According to DFT (r2SCAN), Rh2MoO6 [P42/mnm] has an ω_max(Γ) without LO-TO splitting of 769 cm⁻¹.